Simulation summary

According to r2SCAN with HSE06 band edges, Ni2B on H-terminated diamond(111) (remark: this method failed its lab check) has an n-type Schottky barrier height of 4.34 eV and a p-type Schottky barrier height of 0.95 eV.

At the r2SCAN+rVV10 with HSE06 band edges level, P4mm PbTiO3 (100) grown on P63mc MgTe (11-20) shows a valence band discontinuity ΔEv (positive if higher in PbTiO3) of -1.94 eV and a conduction band discontinuity ΔEc (positive if higher in PbTiO3) of -2.20 eV.

At the r2SCAN with HSE06 band edges level, the HfZn2/6H-SiC (0001) interface (remark: this method failed its lab check) shows an n-type Schottky barrier height of 0.89 eV and a p-type Schottky barrier height of 2.01 eV.

At the r2SCAN+rVV10 with HSE06 band edges level, the Rh (001)/NaCl (110) interface shows an n-type Schottky barrier height of 2.64 eV.

When Ni on TiO2 (rutile) is measured, the Schottky barrier for electrons is 1.1 eV (film, 298 K, effective barrier, thermally grown oxide on Ti, current-voltage). According to r2SCAN+rVV10 with HSE06 band edges, the Ni (001)/anatase-structured TiO2 (101) interface has an n-type Schottky barrier height of 0.22 eV.

According to r2SCAN, the a-Al2O3/crystalline Pt3Mo interface, with 7 O/nm² at the interface (remark: a learned potential made the glass; this method failed its lab check) has an eWF of 6.387 eV.

At the r2SCAN level, interfacial arsenic impurity on silicon lattice sites, NiSi(212) on Si(001) (incorporated dose: 0.56x10^14 at/cm2) (remark: a nearly equal site gives another shift; an idealized interface; this method failed its lab check) shows a ΔΦBn (doped − undoped) of -0.10 eV.

According to r2SCAN+rVV10, bilayer LuTe3 (remark: this method failed a lab check: work of separation) has an energy per unit area required to separate the layers of 0.385 J/m2.

According to r2SCAN with HSE06 band edges, the Hf4CuSi4/BP (001) interface (remark: this method failed its lab check) has an n-type Schottky barrier height of 0.83 eV and a p-type Schottky barrier height of 1.12 eV.

At the r2SCAN+rVV10 level, P63mc CdS(10-10) on F-43m ZnTe(100) shows a work per unit area to separate the interface into two free surfaces of 0.45 J/m2, a shortest nearest-neighbour distance across the interface of 2.30 Å and an interface dipole potential of 0.38 eV.

According to r2SCAN+rVV10, a Fm-3m Ag (110)/C2/m ZnV2O6 (001) stack has a shortest nearest-neighbour distance across the interface of 2.34 Å and an interface dipole potential of -0.47 eV.

At the a dielectric-dependent hybrid with spin–orbit coupling level, β-AlIn0.25Ga0.75O3/β-Al0.25In0.25Ga1.5O3 on β-Ga2O3(010) shows a conduction band discontinuity ΔEc (positive if higher in β-Al0.25In0.25Ga1.5O3) of -0.622 eV, a theoretical Eg(β-AlIn0.25Ga0.75O3) of 5.733 eV and a theoretical Eg(β-Al0.25In0.25Ga1.5O3) of 5.016 eV.